DFT results

crystal	space group	case	method	remark	result
VN	P63mc	on the lattice of MoN	GGA-PBEsol	-	average nearest-neighbor distance ⟨dNN⟩ 2.132 Å; ⟨dNN⟩ (V site, 6-fold coordination) 2.161 Å
HfZr2TiO8	Pm, no. 6	+3.6% uniaxial deformation along [100], cell otherwise fixed	GGA-PBEsol	-	average nearest-neighbor distance ⟨dNN⟩ 1.957 Å; min. Zr–1NN distance 1.970 Å; first-shell Zr bond distance (max.) 2.150 Å
LiGaSe2	R3m, no. 160	[1-100]–[0001] shear strain: +3.6%	GGA-PBE	-	average nearest-neighbor distance ⟨dNN⟩ 2.410 Å; min. Ga–1NN distance 2.317 Å; first-shell Ga bond distance (max.) 2.589 Å
ZrTiSn2S8	P2/m, no. 10	(001)-plane biaxial strain: +1.6%, cell clamped out of plane	PBE+D3(BJ)	-	average nearest-neighbor distance ⟨dNN⟩ 2.526 Å; min. S–1NN distance 2.468 Å; first-shell S bond distance (max.) 2.641 Å
GeSi5	Pm, no. 6	[010]–[001] shear strain: +2.4%	GGA-PBEsol	-	average nearest-neighbor distance ⟨dNN⟩ 2.356 Å; min. Ge–1NN distance 2.379 Å; first-shell Ge bond distance (max.) 2.396 Å
ordered Hf0.25Zr0.75O2	Amm2, no. 38	+2.25% uniaxial deformation along [010], cell otherwise fixed	GGA-PBE	-	average nearest-neighbor distance ⟨dNN⟩ 2.082 Å; min. Hf–1NN distance 2.070 Å; first-shell Hf bond distance (max.) 2.093 Å
ordered HgS0.8Te0.2	I-4m2, no. 119	(100)-plane biaxial strain: +3%, cell clamped out of plane	r²SCAN	-	average nearest-neighbor distance ⟨dNN⟩ 2.656 Å; min. S–1NN distance 2.624 Å; first-shell S bond distance (max.) 2.654 Å
LiCaInF6	P-31c, no. 163	at the lattice parameters of LiCaGaF6	GGA-PBE	-	average nearest-neighbor distance ⟨dNN⟩ 2.025 Å; ⟨dNN⟩ (In site, 6-fold coordination) 2.076 Å
Ba2FeTaO6	P4/mmm, no. 123	-4.5% uniaxial deformation along [110], cell otherwise fixed	r²SCAN	not the ground state	average nearest-neighbor distance ⟨dNN⟩ 2.120 Å; min. Ta–1NN distance 1.967 Å; first-shell Ta bond distance (max.) 1.968 Å
CuZr	Cm, no. 8	(010)-plane biaxial strain: +3%, cell clamped out of plane	GGA-PBEsol	-	average nearest-neighbor distance ⟨dNN⟩ 2.643 Å; min. Zr–1NN distance 2.719 Å; first-shell Zr bond distance (max.) 3.354 Å
Ge3C	P3m1, no. 156	[11-20]–[1-100] shear strain: +2.25%	GGA-PBE	-	average nearest-neighbor distance ⟨dNN⟩ 2.164 Å; min. C–1NN distance 2.007 Å; first-shell C bond distance (max.) 2.216 Å
Zn2TiSnO6	R3	+1.5% uniaxial strain along [0001], other dimensions held	GGA-PBEsol	-	average nearest-neighbor distance ⟨dNN⟩ 1.959 Å; min. Zn–1NN distance 1.971 Å; first-shell Zn bond distance (max.) 2.239 Å
WVC2	Pmm2, no. 25	(001)-plane biaxial strain: +3%, cell clamped out of plane	GGA-PBEsol	-	average nearest-neighbor distance ⟨dNN⟩ 2.180 Å; min. C–1NN distance 2.180 Å; first-shell C bond distance (max.) 2.209 Å
TiO2	P3221, no. 154	(0001)-plane biaxial strain: +1.5%, cell clamped out of plane	GGA-PBEsol	-	average nearest-neighbor distance ⟨dNN⟩ 1.820 Å; min. Ti–1NN distance 1.820 Å; first-shell Ti bond distance (max.) 1.820 Å
Fe5Co6Pt	Pmmm, no. 47	[100]–[001] shear strain: +3.6%	DFT-LDA	-	average nearest-neighbor distance ⟨dNN⟩ 2.355 Å; min. Fe–1NN distance 2.307 Å; first-shell Fe bond distance (max.) 2.900 Å
BaAg4La	F-43m, no. 216	at the lattice parameters of BaMg4La	GGA-PBEsol	doubtful	average nearest-neighbor distance ⟨dNN⟩ 3.273 Å
CsScHf2O6	P4/mmm, no. 123	at the lattice parameters of CsYHf2O6	GGA-PBE	-	average nearest-neighbor distance ⟨dNN⟩ 2.208 Å; ⟨dNN⟩ (Sc site, 12-fold coordination) 2.741 Å
Ti2PtNiSi2	Pmn21, no. 31	(010)-plane biaxial strain: +1.5%, cell clamped out of plane	GGA-PBEsol	-	average nearest-neighbor distance ⟨dNN⟩ 2.452 Å; min. Ni–1NN distance 2.372 Å; first-shell Ni bond distance (max.) 2.909 Å
HfO2	-	sheet	GGA-PBE	-	average nearest-neighbor distance ⟨dNN⟩ 2.104 Å; z_max − z_min of the atomic positions 1.928 Å; lattice constant a 3.239 Å; ⟨dNN⟩ (Hf site, 6-fold coordination) 2.104 Å
LaPt2Si	R-3m	+2% uniaxial strain along [11-20], other dimensions held	GGA-PBEsol	-	average nearest-neighbor distance ⟨dNN⟩ 2.656 Å; min. La–1NN distance 3.128 Å; first-shell La bond distance (max.) 3.586 Å
Au2PbGeSe4	I-4, no. 82	at the lattice parameters of Ag2PbGeSe4	GGA-PBE	-	average nearest-neighbor distance ⟨dNN⟩ 2.580 Å; ⟨dNN⟩ (Au site, 4-fold coordination) 2.664 Å
W2SSe3	P-6m2	-3% uniaxial strain along [11-20], other dimensions held	PBE+D3(BJ)	-	average nearest-neighbor distance ⟨dNN⟩ 2.479 Å; min. S–1NN distance 2.403 Å; first-shell S bond distance (max.) 2.422 Å
Ga3Al2Sb3Bi2	R3m, no. 160	(0001)-plane biaxial strain: +2%, cell clamped out of plane	GGA-PBEsol	-	average nearest-neighbor distance ⟨dNN⟩ 2.704 Å; min. Ga–1NN distance 2.671 Å; first-shell Ga bond distance (max.) 2.756 Å
Cu2InGaO4	P-3m1, no. 164	+2% uniaxial deformation along [0001], cell otherwise fixed	GGA-PBEsol	-	average nearest-neighbor distance ⟨dNN⟩ 1.924 Å; min. In–1NN distance 2.162 Å; first-shell In bond distance (max.) 2.162 Å
PtPd2NiGe4	Pm	+1% biaxial strain in the (001) plane, other dimensions held	GGA-PBE	-	average nearest-neighbor distance ⟨dNN⟩ 2.479 Å; min. Pd–1NN distance 2.450 Å; first-shell Pd bond distance (max.) 3.013 Å
YInAl2O6	R32, no. 155	at the lattice parameters of LaYAl2O6	GGA-PBE	-	average nearest-neighbor distance ⟨dNN⟩ 1.994 Å; ⟨dNN⟩ (In site, 3-fold coordination) 2.149 Å
Fe2Ni3	R-3m	+1.5% biaxial strain in the (0001) plane, other dimensions held	GGA-PBEsol	-	average nearest-neighbor distance ⟨dNN⟩ 2.469 Å; min. Ni–1NN distance 2.465 Å; first-shell Ni bond distance (max.) 2.504 Å
hexagonal La2O2S	-	+2.4% uniaxial deformation along [0001], cell otherwise fixed	GGA-PBEsol	-	average nearest-neighbor distance ⟨dNN⟩ 2.535 Å; min. La–1NN distance 2.407 Å; first-shell La bond distance (max.) 2.434 Å
Sc2AlN3	C2/m, no. 12	-4.5% uniaxial deformation along [100], cell otherwise fixed	GGA-PBEsol	-	average nearest-neighbor distance ⟨dNN⟩ 2.099 Å; min. N–1NN distance 2.051 Å; first-shell N bond distance (max.) 2.242 Å
cubic perovskite KNbO3	-	at the lattice parameters of AgNbO3	GGA-PBEsol	-	average nearest-neighbor distance ⟨dNN⟩ 2.138 Å; ⟨dNN⟩ (K site, 12-fold coordination) 2.792 Å
smithsonite (ZnCO3)	-	(0001)-plane biaxial strain: +1.5%, cell clamped out of plane	GGA-PBEsol	-	average nearest-neighbor distance ⟨dNN⟩ 1.464 Å; min. Zn–1NN distance 2.134 Å; first-shell Zn bond distance (max.) 2.134 Å
Ti3V2C2N3	R3m, no. 160	[0001]–[1-100] shear strain: +3.6%	DFT-LDA	-	average nearest-neighbor distance ⟨dNN⟩ 2.030 Å; min. N–1NN distance 2.021 Å; first-shell N bond distance (max.) 2.138 Å